We ran r2SCAN+rVV10 on C7H8BiBr3Te (No. 14) and found that its energy above the convex hull is 131 meV atom⁻¹, its cohesive energy is 4.27 eV atom⁻¹, its D_calc is 3.50 g/cc and its formation energy per atom including spin-orbit coupling is -0.144 eV atom⁻¹.

We ran DFT-r2SCAN on CeGaNi (No. 189) and found that its ε_1 at 633 nm is 1.2 and its dielectric loss factor ε″ at 633 nm wavelength is 20.

We ran r2SCAN+rVV10 shifted to the HSE06 gap on Br8Cd2Cs3K (No. 164) and found that its long-wavelength refractive index is 1.70, its high-frequency dielectric constant is 2.88, its optical constant n at 589 nm is 1.73, its double refraction at long wavelengths is 0.053, its 589 nm birefringence is 0.057 and its Abbe's number is 31.

When Mn4Ta2O9 (Cc) is calculated with r2SCAN+U, the number of electrons in occupied 3d states per Mn atom is 5.2, the band center ε_3d − E_VBM of occupied Mn states is -2.40 eV, the number of electrons in occupied 5d states per Ta atom is 2.4, the band center ε_5d − E_VBM of occupied Ta states is -5.16 eV, the number of electrons in occupied 2p states per O atom is 5.1 and the band center ε_2p − E_VBM of occupied O states is -3.85 eV.

We ran DFT-r2SCAN on AgBa (No. 221) and found that its interband imaginary permittivity ε″ at 0.5 eV is 1.6, its interband imaginary permittivity ε″ at 0.75 eV is 1.3, its interband imaginary permittivity ε″ at 1 eV is 1.6, its interband imaginary permittivity ε″ at 1.25 eV is 3.7, its interband imaginary permittivity ε″ at 1.5 eV is 6.0 and its interband imaginary permittivity ε″ at 2 eV is 4.5.

We ran r2SCAN+U on Sc2CrVO6 (R3) and found that its total magnetic moment per atom is 0.00 Bohr magnetons per atom.

When Bi4CaO9 (No. 13) is calculated with r2SCAN shifted to the HSE06 gap, the calculated offset of the absorption onset above the band gap is 0.26 eV, the photon energy hν at the 10 per micron onset of direct absorption is 2.61 eV, the direct contribution to the absorption coefficient at 589 nm is 0.00 per μm and the photovoltaic efficiency limit of a 0.5 μm film from direct optical transitions is 12.1 %.

We ran DFT-r2SCAN on AlSi2Th2 (No. 71) and found that its Th-site V_zz is 15.9 ×10²¹ V/m², its electric field gradient asymmetry η at the thorium nucleus is 0.43, its abs(C_Q) for Th is 1199 MHz, its highest nuclear quadrupole resonance frequency of thorium is 348 MHz, its Al-site V_zz is -2.72 ×10²¹ V/m² and its electric field gradient asymmetry η at the aluminum nucleus is 0.25.

When Co8Hf3In (No. 156) is calculated with DFT-r2SCAN, the In-site V_zz is 1.35 ×10²¹ V/m², the electric field gradient asymmetry η at the indium nucleus is 0.00, the abs(C_Q) for In is 25.2 MHz and the highest nuclear quadrupole resonance frequency of indium is 4.20 MHz.

We ran DFT-r2SCAN on Zr2Cu2In (Cmmm) and found that its heat of formation is -0.30 eV atom⁻¹.

When CaFeNbO7Zr (No. 9) is calculated with r2SCAN+U, the energy above the convex hull is 21 meV atom⁻¹ and the D_calc is 4.89 g/cc.

When As4Ni3PdTi3 (No. 6) is calculated with DFT-r2SCAN, the mean Ti Bader volume is 10.2 Å3, the mean Ni Bader volume is 12.5 Å3, the mean Pd Bader volume is 18.1 Å3 and the mean As Bader volume is 20.0 Å3.